Simulation summary

Compound & Space group & System & Theory & Remark & Result \\
\hline
gallium arsenide & #216 & Ti on Ga's site at the Ga core of the 30° Shockley partial, Burgers vector 1/6⟨112⟩, line along ⟨110⟩, glide plane (111), core structure: glide set, with its core atoms paired along the line, one defect per 16.0 Å of line & DFT-r2SCAN & - & distance from Ti to its nearest atom (at the core, charge 0) 2.52 Å; Löwdin charge of Ti (at the core, charge 0) 0.93 e; Hirshfeld moment of Ti (at the core, charge 0) 0.93 μB; distance of its best site from the core's centre (charge 0) 3.2 Å; excess Voronoi volume of its best site in the clean core (charge 0) 5.0 % \\
added Ti atom in a-Si$_3$N$_4$ & - & charge +1, mean over cells' lowest sites & DFT-r2SCAN & this method missed its lab check; a learned potential made the glass; the guest binds to a flaw of the glass in some cells & distance from Ti to its nearest atom 1.95 Å \\
silicon carbide & #216 & Ti on Si's site at the C core of the 90° Shockley partial, Burgers vector 1/6⟨112⟩, line along ⟨110⟩, glide plane (111), core structure: glide set, with the double-period reconstruction, one defect per 12.3 Å of line & DFT-r2SCAN & - & distance from Ti to its nearest atom (in the bulk, charge 0) 2.00 Å; Löwdin charge of Ti (in the bulk, charge 0) 1.16 e; relaxation volume (in the bulk, charge 0) 5.3 Å³ \\
added Ti atom in a-HfO$_2$ & - & charge +1, mean over cells' lowest sites & DFT-r2SCAN & this method missed its lab check; a learned potential made the glass; an electronic state is unsure; charge or spin leaves the guest in some cells & distance from Ti to its nearest atom 1.99 Å \\